Within RPBE, Hf2N2S (space group P63/mmc) is found to have an isotropic shear modulus μ (Hill approximation) of 69.29 GPa, an isotropic Young's modulus in the Voigt–Reuss–Hill (VRH) scheme of 182.4 GPa, a single-crystal elastic constant C11 of 273.9 GPa, a single-crystal elastic constant C12 of 153.9 GPa and a single-crystal elastic constant C13 of 95.98 GPa.
Within GGA-PBE, HZO (HfZrO4) (space group Pc) (+0.75% biaxial strain in the (100) plane) is found to have a longest O–neighbour distance in the first coordination sphere of 2.310 Å and a strain along the (100) plane normal of -0.548 %.